Relaxed structures from a DFT study of Sn substituting for Al at the (112)[1-10] symmetric tilt grain boundary in θ-CuAl2

They can include metastable forms and reference structures, such as a clean host or a free molecule. Learned potentials proposed many of the starting structures, and made any amorphous part.

A periodic cell (Al91Cu46Sn), relaxed in r2SCAN with the first 26 atoms held:
138
Lattice="8.4873 4.8752 0 0 9.7504 0 0 0 24.1337" pbc="T T T"
Cu 2.206 10.492 0.028
Al 5.259 6.214 0.235
Cu 5.397 8.657 0.212
Al 5.373 11.349 0.301
Al 1.018 3.475 0.866
Al 1.043 8.431 1.056
Cu 7.33 7.245 1.544
Cu 3.241 7.186 1.645
Cu 7.439 12.091 1.563
Cu 3.236 2.311 1.651
Al 3.938 4.649 1.85
Al 6.684 4.675 1.794
Al 3.839 9.618 1.832
Al 6.823 9.653 1.849
Cu 1.075 7.252 22.241
Cu 5.279 7.357 22.188
Al 4.603 9.841 22.171
Cu 5.276 12.266 22.185
Cu 1.073 2.346 22.286
Al 7.438 8.477 22.813
Al 7.352 13.242 23.09
Al 3.236 3.047 23.456
Al 3.141 7.976 23.458
Al 8.261 5.855 23.911
Al 8.46 10.733 23.936
Cu 2.489 5.522 24.067
Al 1.088 1.107 2.403
Al 1.13 5.88 2.389
Al 5.323 7.293 3.083
Al 5.343 12.126 3.071
Cu 7.453 6.039 3.733
Al 2.42 3.535 3.821
Cu 3.228 6.003 3.811
Al 2.439 8.405 3.82
Al 8.252 8.426 3.776
Cu 3.22 10.895 3.829
Cu 7.489 10.929 3.789
Al 8.256 13.326 3.759
Al 5.345 4.733 4.447
Al 5.348 9.612 4.455
Al 1.094 1.222 5.206
Al 1.113 6.094 5.212
Cu 7.468 4.84 5.826
Al 6.703 7.277 5.842
Cu 7.467 9.714 5.849
Al 6.693 12.161 5.846
Al 3.992 2.38 5.894
Cu 3.221 4.809 5.902
Al 3.992 7.25 5.89
Cu 3.231 9.688 5.891
Al 1.1 3.558 6.519
Al 1.103 8.444 6.499
Al 5.344 4.902 7.263
Al 5.351 9.776 7.292
Al 8.271 6.121 7.894
Cu 7.482 8.513 7.92
Al 8.281 11.022 7.882
Cu 7.475 13.397 7.92
Cu 3.207 3.625 7.997
Al 2.453 6.081 7.982
Cu 3.223 8.485 7.98
Al 2.457 10.946 7.962
Al 5.335 7.233 8.593
Al 5.349 12.123 8.597
Al 1.066 3.849 9.316
Al 1.086 8.547 9.28
Al 6.643 4.969 9.789
Al 6.788 9.897 9.824
Al 4.014 9.701 9.979
Cu 3.263 2.389 10.105
Al 3.837 4.822 10.107
Cu 3.193 7.277 10.131
Cu 7.373 7.398 10.111
Cu 7.405 12.294 10.171
Al 1.027 6.17 10.9
Sn 1.125 1.314 11.016
Al 5.364 6.663 11.402
Al 5.291 11.608 11.391
Al 0.086 8.694 11.905
Al 8.401 8.768 11.907
Cu 5.894 9.131 11.942
Cu 6.178 4.226 12.076
Cu 3.114 5.999 12.323
Al 3.228 8.436 12.301
Al 3.169 3.322 12.384
Al 7.414 11.081 13.086
Al 7.369 6.163 13.319
Cu 1.026 2.53 13.645
Cu 1.141 7.375 13.614
Cu 5.217 7.463 13.722
Cu 5.244 12.336 13.729
Al 1.621 4.958 13.886
Al 1.801 9.93 13.913
Al 4.541 9.992 13.935
Al 4.607 5.029 13.977
Al 7.348 8.714 14.515
Al 7.387 13.472 14.518
Al 3.131 2.499 15.151
Al 3.153 7.33 15.174
Cu 1.03 8.571 15.837
Al 0.234 1.298 15.867
Cu 1.004 3.699 15.882
Cu 5.261 3.723 15.93
Al 0.245 6.185 15.871
Al 6.041 6.231 15.935
Cu 5.244 8.629 15.904
Al 6.062 11.091 15.912
Al 3.133 9.897 16.548
Al 3.131 5.011 16.55
Al 7.371 8.533 17.316
Al 7.389 13.396 17.316
Al 1.777 7.345 17.947
Cu 1.012 9.781 17.928
Al 1.788 2.465 17.952
Cu 1.017 4.907 17.951
Cu 5.255 4.936 17.988
Al 4.481 7.382 17.985
Cu 5.255 9.82 17.991
Al 4.482 12.25 17.989
Al 7.385 6.187 18.604
Al 7.387 11.057 18.612
Al 3.138 4.851 19.385
Al 3.129 9.729 19.371
Cu 1.004 1.232 20.023
Al 0.203 3.609 20.005
Cu 1.006 6.112 20.023
Al 0.217 8.496 20.011
Al 6.041 3.681 20.064
Cu 5.262 6.15 20.061
Al 6.031 8.564 20.073
Cu 5.261 11.011 20.077
Al 3.127 2.501 20.696
Al 3.132 7.389 20.69
Al 7.384 5.937 21.385
Al 7.395 10.925 21.409
Al 1.727 4.746 21.916
Al 1.759 9.655 21.926
Al 4.542 4.927 22.082

A periodic cell (Al91Cu46Sn), relaxed in r2SCAN with the first 26 atoms held:
138
Lattice="8.4873 4.8752 0 0 9.7504 0 0 0 24.1337" pbc="T T T"
Cu 2.206 10.492 0.028
Al 5.259 6.214 0.235
Cu 5.397 8.657 0.212
Al 5.373 11.349 0.301
Al 1.018 3.475 0.866
Al 1.043 8.431 1.056
Cu 7.33 7.245 1.544
Cu 3.241 7.186 1.645
Cu 7.439 12.091 1.563
Cu 3.236 2.311 1.651
Al 3.938 4.649 1.85
Al 6.684 4.675 1.794
Al 3.839 9.618 1.832
Al 6.823 9.653 1.849
Cu 1.075 7.252 22.241
Cu 5.279 7.357 22.188
Al 4.603 9.841 22.171
Cu 5.276 12.266 22.185
Cu 1.073 2.346 22.286
Al 7.438 8.477 22.813
Al 7.352 13.242 23.09
Al 3.236 3.047 23.456
Al 3.141 7.976 23.458
Al 8.261 5.855 23.911
Al 8.46 10.733 23.936
Cu 2.489 5.522 24.067
Al 1.087 1.107 2.402
Al 1.132 5.879 2.388
Al 5.321 7.294 3.081
Al 5.345 12.127 3.071
Cu 7.452 6.04 3.733
Al 2.422 3.536 3.82
Cu 3.23 6.006 3.81
Al 2.437 8.407 3.823
Al 8.254 8.425 3.772
Cu 3.219 10.895 3.83
Cu 7.491 10.931 3.786
Al 8.257 13.329 3.759
Al 5.349 4.735 4.449
Al 5.344 9.613 4.451
Al 1.094 1.228 5.206
Al 1.115 6.095 5.207
Cu 7.473 4.845 5.829
Al 6.698 7.282 5.837
Cu 7.463 9.71 5.839
Al 6.694 12.164 5.842
Al 3.997 2.382 5.892
Cu 3.233 4.808 5.895
Al 3.991 7.256 5.893
Cu 3.221 9.693 5.898
Al 1.104 3.578 6.511
Al 1.106 8.43 6.517
Al 5.358 4.909 7.276
Al 5.336 9.776 7.279
Al 8.272 6.141 7.876
Cu 7.481 8.526 7.92
Al 8.276 11.012 7.864
Cu 7.488 13.395 7.915
Cu 3.226 3.631 7.999
Al 2.469 6.068 7.972
Cu 3.206 8.488 7.99
Al 2.455 10.97 7.964
Al 5.346 7.242 8.595
Al 5.34 12.13 8.589
Al 1.085 3.591 9.304
Al 1.085 8.827 9.312
Al 6.749 4.996 9.819
Al 6.665 9.884 9.772
Al 3.896 9.732 10.024
Cu 3.197 2.382 10.127
Al 3.969 4.785 10.091
Cu 3.253 7.272 10.118
Cu 7.421 7.377 10.11
Cu 7.357 12.328 10.153
Sn 0.997 6.08 10.817
Al 1.138 1.419 11.119
Al 5.391 6.689 11.392
Al 5.276 11.622 11.386
Al 0.135 8.804 11.868
Cu 5.83 9.184 11.944
Al 8.287 8.681 11.961
Cu 6.186 4.194 12.058
Cu 3.164 5.987 12.337
Al 3.227 8.433 12.313
Al 3.136 3.294 12.383
Al 7.408 6.158 13.235
Al 7.368 11.048 13.206
Cu 1.041 2.534 13.63
Cu 1.101 7.385 13.624
Cu 5.234 7.46 13.717
Cu 5.23 12.33 13.733
Al 1.647 4.967 13.916
Al 1.768 9.938 13.871
Al 4.643 5.015 13.962
Al 4.503 9.989 13.965
Al 7.382 13.502 14.499
Al 7.352 8.66 14.564
Al 3.143 7.328 15.149
Al 3.134 2.497 15.166
Cu 1.027 8.581 15.832
Al 0.239 1.296 15.865
Cu 1.01 3.69 15.887
Cu 5.264 3.724 15.933
Al 0.243 6.188 15.876
Al 6.046 6.225 15.93
Cu 5.236 8.615 15.909
Al 6.059 11.086 15.918
Al 3.135 5.021 16.548
Al 3.127 9.887 16.547
Al 7.372 8.527 17.335
Al 7.389 13.398 17.308
Al 1.778 7.346 17.945
Cu 1.011 9.778 17.93
Al 1.788 2.463 17.956
Cu 1.019 4.907 17.951
Cu 5.254 4.934 17.99
Al 4.478 7.376 17.988
Cu 5.256 9.817 17.991
Al 4.481 12.248 17.99
Al 7.384 6.18 18.606
Al 7.388 11.059 18.613
Al 3.137 4.851 19.387
Al 3.13 9.727 19.371
Cu 1.005 1.23 20.023
Al 0.204 3.609 20.007
Cu 1.006 6.112 20.024
Al 0.217 8.495 20.011
Al 6.042 3.68 20.064
Cu 5.262 6.148 20.063
Al 6.03 8.563 20.076
Cu 5.262 11.011 20.077
Al 3.128 2.499 20.696
Al 3.132 7.389 20.692
Al 7.383 5.937 21.386
Al 7.396 10.925 21.409
Al 1.73 4.746 21.914
Al 1.757 9.655 21.928
Al 4.542 4.927 22.084

A periodic cell (Al91Cu46Sn), relaxed in r2SCAN with the first 26 atoms held:
138
Lattice="8.4873 4.8752 0 0 9.7504 0 0 0 24.1337" pbc="T T T"
Cu 2.206 10.492 0.028
Al 5.259 6.214 0.235
Cu 5.397 8.657 0.212
Al 5.373 11.349 0.301
Al 1.018 3.475 0.866
Al 1.043 8.431 1.056
Cu 7.33 7.245 1.544
Cu 3.241 7.186 1.645
Cu 7.439 12.091 1.563
Cu 3.236 2.311 1.651
Al 3.938 4.649 1.85
Al 6.684 4.675 1.794
Al 3.839 9.618 1.832
Al 6.823 9.653 1.849
Cu 1.075 7.252 22.241
Cu 5.279 7.357 22.188
Al 4.603 9.841 22.171
Cu 5.276 12.266 22.185
Cu 1.073 2.346 22.286
Al 7.438 8.477 22.813
Al 7.352 13.242 23.09
Al 3.236 3.047 23.456
Al 3.141 7.976 23.458
Al 8.261 5.855 23.911
Al 8.46 10.733 23.936
Cu 2.489 5.522 24.067
Al 1.084 1.108 2.402
Al 1.127 5.876 2.388
Al 5.32 7.294 3.081
Al 5.343 12.124 3.072
Cu 7.448 6.04 3.735
Al 2.415 3.532 3.812
Cu 3.224 6.004 3.809
Al 2.434 8.404 3.818
Al 8.248 8.425 3.777
Cu 3.214 10.892 3.827
Cu 7.487 10.927 3.79
Al 8.252 13.325 3.76
Al 5.342 4.733 4.445
Al 5.345 9.61 4.455
Al 1.088 1.217 5.206
Al 1.107 6.09 5.211
Cu 7.462 4.841 5.826
Al 6.697 7.271 5.847
Al 6.686 12.159 5.843
Al 3.989 2.372 5.884
Cu 3.215 4.801 5.889
Al 3.987 7.247 5.885
Cu 3.222 9.686 5.89
Cu 7.459 9.706 5.852
Al 1.082 3.554 6.502
Al 1.093 8.439 6.501
Al 5.338 4.902 7.261
Al 5.341 9.765 7.293
Al 8.243 6.116 7.925
Cu 7.458 8.488 7.931
Al 8.268 11.01 7.876
Cu 7.464 13.392 7.912
Cu 3.209 3.601 7.969
Al 2.447 6.063 7.955
Cu 3.216 8.477 7.971
Al 2.434 10.941 7.958
Al 5.337 7.223 8.615
Al 5.343 12.118 8.592
Al 1.067 3.603 9.274
Al 1.081 8.711 9.278
Al 6.662 4.948 9.815
Al 6.76 9.882 9.801
Al 3.923 9.699 10.002
Cu 3.204 2.349 10.092
Al 3.828 4.774 10.052
Cu 3.188 7.271 10.1
Cu 7.369 7.348 10.212
Cu 7.404 12.295 10.176
Al 1.022 6.092 10.495
Al 1.15 1.344 10.966
Al 5.27 6.56 11.406
Al 5.244 11.599 11.364
Al 0.102 3.874 11.827
Al 0.266 8.746 11.823
Cu 5.82 9.01 11.827
Cu 6.301 4.156 12.094
Cu 2.953 5.903 12.184
Al 3.229 8.362 12.321
Al 3.094 3.267 12.352
Al 7.488 6.252 12.942
Sn 7.493 11.06 13.072
Cu 1.063 2.557 13.652
Cu 1.248 7.413 13.66
Cu 5.281 7.462 13.715
Cu 5.213 12.345 13.713
Al 4.637 5.047 13.862
Al 1.795 9.96 13.854
Al 4.527 9.971 13.915
Al 1.806 4.982 14.047
Al 7.398 8.566 14.543
Al 7.393 13.688 14.493
Al 3.149 2.5 15.164
Al 3.2 7.35 15.219
Cu 1.031 8.597 15.826
Al 0.242 1.304 15.856
Cu 1.007 3.69 15.908
Cu 5.275 3.743 15.893
Al 0.256 6.205 15.931
Al 6.042 6.225 15.898
Cu 5.272 8.642 15.893
Al 6.054 11.1 15.921
Al 3.141 9.902 16.546
Al 3.154 5.009 16.566
Al 7.378 8.538 17.332
Al 7.394 13.396 17.297
Cu 1.016 9.785 17.928
Al 1.797 2.462 17.965
Cu 1.035 4.908 17.968
Cu 5.266 4.936 17.975
Al 1.795 7.359 17.959
Al 4.503 7.385 17.974
Cu 5.263 9.823 17.992
Al 4.491 12.257 17.977
Al 7.389 6.186 18.599
Al 7.393 11.066 18.616
Al 3.148 4.849 19.395
Al 3.135 9.733 19.368
Cu 1.006 1.23 20.025
Al 0.208 3.608 20.011
Cu 1.011 6.116 20.03
Al 0.22 8.498 20.009
Al 6.043 3.682 20.059
Cu 5.265 6.151 20.055
Al 6.035 8.566 20.077
Cu 5.265 11.014 20.077
Al 3.13 2.497 20.699
Al 3.136 7.392 20.69
Al 7.383 5.938 21.382
Al 7.396 10.927 21.409
Al 1.728 4.746 21.919
Al 1.758 9.655 21.928
Al 4.543 4.927 22.08

A periodic cell (Al91Cu46Sn), relaxed in r2SCAN with the first 26 atoms held:
138
Lattice="8.4873 4.8752 0 0 9.7504 0 0 0 24.1337" pbc="T T T"
Cu 2.206 10.492 0.028
Al 5.259 6.214 0.235
Cu 5.397 8.657 0.212
Al 5.373 11.349 0.301
Al 1.018 3.475 0.866
Al 1.043 8.431 1.056
Cu 7.33 7.245 1.544
Cu 3.241 7.186 1.645
Cu 7.439 12.091 1.563
Cu 3.236 2.311 1.651
Al 3.938 4.649 1.85
Al 6.684 4.675 1.794
Al 3.839 9.618 1.832
Al 6.823 9.653 1.849
Cu 1.075 7.252 22.241
Cu 5.279 7.357 22.188
Al 4.603 9.841 22.171
Cu 5.276 12.266 22.185
Cu 1.073 2.346 22.286
Al 7.438 8.477 22.813
Al 7.352 13.242 23.09
Al 3.236 3.047 23.456
Al 3.141 7.976 23.458
Al 8.261 5.855 23.911
Al 8.46 10.733 23.936
Cu 2.489 5.522 24.067
Al 1.087 1.107 2.405
Al 1.131 5.879 2.391
Al 5.322 7.293 3.081
Al 5.345 12.125 3.073
Cu 7.451 6.041 3.736
Al 2.422 3.532 3.819
Cu 3.228 6.003 3.81
Al 2.44 8.406 3.827
Al 8.253 8.426 3.779
Cu 3.22 10.891 3.833
Cu 7.492 10.928 3.792
Al 8.258 13.327 3.761
Al 5.349 4.733 4.45
Al 5.35 9.609 4.459
Al 1.093 1.224 5.209
Al 1.115 6.092 5.219
Cu 7.473 4.846 5.832
Al 6.7 12.162 5.849
Al 4.001 2.373 5.892
Cu 3.225 4.804 5.897
Al 3.996 7.244 5.894
Al 6.702 7.278 5.854
Cu 3.23 9.688 5.908
Cu 7.47 9.709 5.856
Al 1.086 3.567 6.517
Al 1.1 8.438 6.505
Al 5.353 4.896 7.27
Al 5.359 9.781 7.289
Al 8.246 6.136 7.927
Al 2.409 10.961 7.944
Al 8.265 11.011 7.902
Cu 7.473 13.399 7.924
Cu 3.214 3.605 7.982
Al 2.446 6.049 7.979
Cu 3.216 8.457 7.98
Cu 7.453 8.519 7.954
Al 5.357 7.197 8.609
Al 5.373 12.149 8.572
Al 1.072 3.696 9.303
Al 1.059 8.664 9.274
Al 6.747 4.972 9.862
Al 6.797 9.891 9.888
Cu 3.174 2.421 10.119
Al 3.95 4.763 10.06
Cu 3.192 7.175 10.119
Cu 7.39 7.39 10.196
Sn 3.905 9.695 10.192
Cu 7.421 12.294 10.195
Al 1.021 6.146 10.695
Al 1.081 1.403 11.013
Al 5.342 6.637 11.427
Al 5.31 11.764 11.376
Al 0.253 8.762 11.843
Al 0.103 3.905 11.87
Cu 6.325 4.208 12.145
Cu 6.132 9.077 12.096
Cu 3.055 5.861 12.212
Al 3.1 3.263 12.39
Al 3.198 8.272 12.437
Al 7.47 11.146 12.97
Al 7.453 6.228 13.15
Cu 1.139 7.376 13.649
Cu 1.055 2.536 13.655
Cu 5.258 12.332 13.723
Cu 5.256 7.451 13.755
Al 4.622 5.028 13.916
Al 1.814 9.958 13.88
Al 4.559 9.981 13.913
Al 1.695 4.982 13.965
Al 7.368 8.754 14.49
Al 7.401 13.531 14.491
Al 3.149 2.501 15.156
Al 3.167 7.338 15.227
Cu 1.03 8.593 15.828
Al 0.231 1.299 15.852
Cu 0.995 3.692 15.884
Cu 5.266 3.737 15.909
Al 0.228 6.202 15.872
Al 6.046 6.227 15.915
Cu 5.258 8.639 15.91
Al 6.056 11.098 15.905
Al 3.136 5.003 16.55
Al 3.138 9.905 16.542
Al 7.369 8.535 17.312
Al 7.388 13.406 17.3
Cu 1.016 4.912 17.944
Al 1.777 7.351 17.944
Cu 1.013 9.784 17.926
Al 1.787 2.466 17.951
Cu 5.256 4.938 17.98
Al 4.489 7.385 17.983
Cu 5.257 9.827 17.995
Al 4.486 12.256 17.98
Al 7.384 6.187 18.599
Al 7.386 11.063 18.607
Al 3.138 4.85 19.381
Al 3.129 9.731 19.367
Cu 1.003 1.233 20.021
Al 0.204 3.611 20.001
Cu 1.006 6.112 20.02
Al 0.217 8.497 20.007
Al 6.041 3.683 20.059
Cu 5.261 6.15 20.059
Al 6.032 8.566 20.073
Cu 5.261 11.015 20.078
Al 3.127 2.5 20.695
Al 3.132 7.39 20.689
Al 7.383 5.936 21.383
Al 7.396 10.927 21.406
Al 1.727 4.747 21.914
Al 1.756 9.655 21.927
Al 4.542 4.927 22.081

A periodic cell (Al91Cu46Sn), relaxed in r2SCAN with the first 26 atoms held:
138
Lattice="8.4873 4.8752 0 0 9.7504 0 0 0 24.1337" pbc="T T T"
Cu 2.206 10.492 0.028
Al 5.259 6.214 0.235
Cu 5.397 8.657 0.212
Al 5.373 11.349 0.301
Al 1.018 3.475 0.866
Al 1.043 8.431 1.056
Cu 7.33 7.245 1.544
Cu 3.241 7.186 1.645
Cu 7.439 12.091 1.563
Cu 3.236 2.311 1.651
Al 3.938 4.649 1.85
Al 6.684 4.675 1.794
Al 3.839 9.618 1.832
Al 6.823 9.653 1.849
Cu 1.075 7.252 22.241
Cu 5.279 7.357 22.188
Al 4.603 9.841 22.171
Cu 5.276 12.266 22.185
Cu 1.073 2.346 22.286
Al 7.438 8.477 22.813
Al 7.352 13.242 23.09
Al 3.236 3.047 23.456
Al 3.141 7.976 23.458
Al 8.261 5.855 23.911
Al 8.46 10.733 23.936
Cu 2.489 5.522 24.067
Al 1.084 1.108 2.402
Al 1.127 5.88 2.389
Al 5.321 7.291 3.083
Al 5.343 12.123 3.071
Cu 7.45 6.034 3.736
Al 2.417 3.53 3.816
Cu 3.226 5.999 3.809
Al 2.435 8.401 3.818
Al 8.249 8.421 3.778
Cu 3.215 10.891 3.827
Cu 7.487 10.923 3.791
Al 8.253 13.321 3.762
Al 5.346 4.728 4.45
Al 5.345 9.608 4.457
Al 1.089 1.213 5.209
Al 1.11 6.081 5.212
Cu 7.466 4.831 5.832
Al 6.702 7.264 5.847
Al 3.992 2.366 5.89
Cu 3.221 4.797 5.893
Al 3.988 7.24 5.886
Cu 3.222 9.682 5.889
Cu 7.463 9.703 5.852
Al 6.697 12.149 5.853
Al 1.093 3.555 6.515
Al 1.097 8.426 6.498
Al 5.348 4.885 7.269
Al 5.341 9.762 7.286
Al 8.259 6.109 7.915
Cu 7.471 8.495 7.924
Al 8.281 11 7.901
Cu 7.475 13.373 7.925
Cu 3.214 3.603 7.977
Al 2.449 6.053 7.976
Cu 3.22 8.465 7.967
Al 2.436 10.938 7.966
Al 5.338 7.214 8.59
Al 5.348 12.112 8.599
Al 1.076 3.683 9.311
Al 1.099 8.664 9.271
Al 6.7 4.938 9.821
Al 6.753 9.871 9.804
Al 3.951 9.692 9.973
Cu 3.201 2.354 10.096
Al 3.859 4.778 10.068
Cu 3.196 7.251 10.107
Cu 7.387 7.336 10.131
Cu 7.42 12.258 10.202
Al 1.043 6.104 10.733
Al 1.129 1.384 10.987
Al 5.337 6.609 11.375
Al 5.231 11.584 11.358
Al 8.423 8.724 11.829
Al 0.276 8.767 11.788
Cu 5.899 9.105 11.913
Cu 6.354 4.068 12.067
Cu 3.082 5.933 12.266
Al 3.239 8.409 12.271
Al 3.1 3.284 12.352
Al 7.447 11.145 12.864
Al 7.459 6.162 13.091
Cu 1.032 2.527 13.594
Cu 1.114 7.393 13.581
Cu 5.319 7.451 13.681
Cu 5.253 12.307 13.691
Al 1.479 4.963 13.775
Al 4.768 4.993 13.8
Al 1.8 9.963 13.825
Al 4.56 9.985 13.89
Al 7.361 8.748 14.453
Al 7.404 13.488 14.461
Al 3.137 2.513 15.096
Sn 3.173 7.232 15.217
Al 0.28 1.314 15.825
Cu 1.007 3.725 15.832
Cu 0.998 8.608 15.812
Cu 5.266 3.752 15.875
Al 0.18 6.189 15.868
Al 6.123 6.205 15.899
Cu 5.303 8.645 15.887
Al 6.031 11.106 15.887
Al 3.143 9.97 16.538
Al 3.135 4.865 16.605
Al 7.389 8.536 17.298
Al 7.385 13.411 17.291
Al 1.782 2.479 17.938
Cu 1.014 4.923 17.935
Cu 1.02 9.79 17.917
Cu 5.265 4.947 17.969
Al 1.756 7.363 17.987
Al 4.519 7.394 18.018
Cu 5.26 9.826 17.983
Al 4.491 12.261 17.971
Al 7.394 6.193 18.594
Al 7.384 11.068 18.604
Al 3.14 4.861 19.392
Al 3.133 9.722 19.36
Cu 1.014 1.238 20.016
Al 0.21 3.614 19.996
Cu 0.999 6.109 20.029
Al 0.212 8.504 20.013
Al 6.038 3.684 20.056
Cu 5.273 6.145 20.064
Al 6.04 8.572 20.079
Cu 5.257 11.017 20.071
Al 3.129 2.504 20.696
Al 3.134 7.39 20.695
Al 7.392 5.944 21.379
Al 7.39 10.93 21.407
Al 1.724 4.746 21.919
Al 1.756 9.657 21.925
Al 4.546 4.927 22.085

A periodic cell (Al91Cu46Sn), relaxed in r2SCAN with the first 26 atoms held:
138
Lattice="8.4873 4.8752 0 0 9.7504 0 0 0 24.1337" pbc="T T T"
Cu 2.206 10.492 0.028
Al 5.259 6.214 0.235
Cu 5.397 8.657 0.212
Al 5.373 11.349 0.301
Al 1.018 3.475 0.866
Al 1.043 8.431 1.056
Cu 7.33 7.245 1.544
Cu 3.241 7.186 1.645
Cu 7.439 12.091 1.563
Cu 3.236 2.311 1.651
Al 3.938 4.649 1.85
Al 6.684 4.675 1.794
Al 3.839 9.618 1.832
Al 6.823 9.653 1.849
Cu 1.075 7.252 22.241
Cu 5.279 7.357 22.188
Al 4.603 9.841 22.171
Cu 5.276 12.266 22.185
Cu 1.073 2.346 22.286
Al 7.438 8.477 22.813
Al 7.352 13.242 23.09
Al 3.236 3.047 23.456
Al 3.141 7.976 23.458
Al 8.261 5.855 23.911
Al 8.46 10.733 23.936
Cu 2.489 5.522 24.067
Al 1.084 1.106 2.402
Al 1.129 5.88 2.388
Al 5.321 7.295 3.082
Al 5.343 12.128 3.071
Cu 7.45 6.04 3.736
Al 2.419 3.535 3.819
Cu 3.227 6.004 3.809
Al 2.434 8.406 3.815
Al 8.251 8.426 3.776
Cu 3.216 10.898 3.827
Cu 7.488 10.931 3.791
Al 8.253 13.328 3.762
Al 5.347 4.734 4.451
Al 5.346 9.614 4.453
Al 1.089 1.224 5.209
Al 1.112 6.09 5.212
Cu 7.467 4.842 5.834
Al 6.704 7.277 5.846
Cu 7.464 9.714 5.85
Al 3.994 2.379 5.889
Cu 3.225 4.808 5.896
Al 3.994 7.25 5.878
Cu 3.22 9.694 5.886
Al 6.695 12.159 5.854
Al 1.096 3.564 6.509
Al 1.089 8.434 6.484
Al 5.351 4.902 7.276
Al 5.343 9.78 7.282
Al 8.252 6.12 7.924
Cu 3.22 8.475 7.949
Cu 7.472 8.512 7.921
Al 8.262 11.005 7.913
Cu 7.461 13.384 7.93
Cu 3.227 3.62 7.985
Al 2.451 6.067 7.97
Al 2.438 10.951 7.963
Al 5.346 7.236 8.584
Al 5.351 12.116 8.612
Al 1.089 8.608 9.231
Al 1.087 3.715 9.284
Al 6.691 4.961 9.837
Al 6.725 9.854 9.825
Al 3.921 9.696 9.969
Cu 3.221 2.369 10.096
Al 3.867 4.798 10.093
Cu 3.194 7.284 10.099
Cu 7.406 7.381 10.148
Cu 7.408 12.251 10.207
Al 1.119 1.292 10.709
Al 1.073 6.119 10.668
Al 5.312 6.713 11.34
Al 5.212 11.517 11.397
Al 0.126 3.883 11.83
Al 0.331 8.728 11.776
Cu 6.085 9.119 12.048
Cu 6.311 3.979 12.052
Cu 3.099 5.986 12.273
Al 3.235 8.44 12.291
Al 3.103 3.27 12.357
Al 7.522 11.195 12.784
Sn 7.477 6.141 13.119
Cu 1.174 7.4 13.626
Cu 1.109 2.582 13.691
Cu 5.202 7.446 13.709
Cu 5.245 12.307 13.725
Al 1.68 4.999 13.935
Al 4.594 4.986 13.923
Al 1.87 9.967 13.915
Al 4.58 9.971 13.925
Al 7.357 8.895 14.47
Al 7.408 13.366 14.522
Al 3.155 2.5 15.174
Al 3.167 7.334 15.189
Cu 1.04 8.594 15.827
Al 0.248 1.306 15.911
Cu 0.987 3.709 15.884
Cu 5.274 3.732 15.914
Al 0.245 6.208 15.885
Al 6.031 6.212 15.932
Cu 5.271 8.613 15.892
Al 6.057 11.093 15.923
Al 3.139 5.01 16.553
Al 3.148 9.889 16.55
Al 7.373 8.521 17.305
Al 7.396 13.409 17.313
Cu 1.019 4.911 17.95
Cu 1.026 9.776 17.939
Al 1.796 2.473 17.963
Cu 5.257 4.928 17.991
Al 1.785 7.35 17.95
Al 4.489 7.377 17.982
Cu 5.262 9.816 17.986
Al 4.488 12.25 17.984
Al 7.388 6.185 18.606
Al 7.388 11.058 18.609
Al 3.139 4.851 19.387
Al 3.138 9.726 19.374
Cu 1.008 1.232 20.027
Al 0.206 3.609 20.005
Cu 1.007 6.111 20.023
Al 0.221 8.495 20.014
Al 6.045 3.679 20.065
Cu 5.264 6.148 20.061
Al 6.034 8.563 20.073
Cu 5.265 11.01 20.076
Al 3.129 2.498 20.696
Al 3.135 7.387 20.692
Al 7.385 5.938 21.385
Al 7.396 10.925 21.407
Al 1.728 4.746 21.916
Al 1.759 9.655 21.929
Al 4.543 4.927 22.083
